Mo2S3Se in P21/m by rVV10 (remark: doubtful: it includes the strain energy of another functional's geometry) => relative energy E$_{rel}$ (reference: Pmm2 ordering) -0.630 meV atom⁻¹
W3MoSe8 in Cmcm by PET-OMat-S (machine-learned potential) (remark: doubtful: it includes the strain energy of another functional's geometry) => relative energy E$_{rel}$ (reference: Pmm2 ordering) 0.196 meV atom⁻¹